Computed values

Task: estimate the r²SCAN result for an O atom (bonded to 1 In, 1 Ga and 1 Zn; 2.65 Å from the defect) at an O vacancy (charge 0; the missing O was bonded to 1 In, 1 Ga and 1 Zn; nearest metals In at 1.6 Å, Ga at 1.7 Å, Zn at 1.8 Å, In at 3.7 Å and Zn at 4.0 Å) in low-density amorphous InGaZnO₄ (4.75 g/cm³) (remark: not checked against measurements; a learned potential made the glass; with the core hole its sign may differ).
Answer: ΔE_B(O 1s, initial state) with respect to the pristine-film O average -0.09 eV and initial-state ΔBE(O 1s) vs. the same atom without the defect 0.14 eV